- InGaZnO4 (amorphous, low density, 5.53 g/cm³), Zn atom (neighbours O at 1.94, 1.99 and 2.02 Å; H at 1.65 Å; nearest metal Zn at 2.92 Å; 1.65 Å from the defect) at interstitial H (charge -1; as H on metal; nearest metals Zn at 1.7 Å, Zn at 1.7 Å, Ga at 3.3 Å, Zn at 3.5 Å and In at 3.7 Å): r²SCAN (remark: not checked against measurements; a learned potential made the glass; usually not the lowest form at this charge; without the cell's charged background, about 0.2 eV higher per unit of positive charge; with the core hole its sign may differ) ΔE_B(Zn 1s, initial state) with respect to the pristine-film Zn average -0.08 eV, initial-state Zn 1s core-level shift (CLS) from the same atom's binding energy in the pristine structure -0.99 eV